According to r2SCAN, a Zn atom (bonded to 4 O and 1 H; to 5 O without the defect; 1.84 Å from the defect) at an O vacancy holding one H (charge -1; as H on metal; the missing O was bonded to 1 In, 1 Ga and 1 Zn; nearest metals Ga at 1.8 Å, Zn at 1.9 Å, In at 2.6 Å, Ga at 2.8 Å and Ga at 3.4 Å) in amorphous InGaZnO4 of low density (5.53 g/cm³) (remark: not checked against measurements; a learned potential made the glass; metals trap two of the electrons, and in HSE06 such forms are almost never as stable as charge +1; without the cell's charged background, about 0.2 eV higher per unit of positive charge; with the core hole its sign may differ) has an initial-state Zn 1s binding-energy shift (relative to its element's mean in the defect-free film) of 0.67 eV and an initial-state Zn 1s binding-energy shift (relative to the same atom without the defect) of 0.93 eV.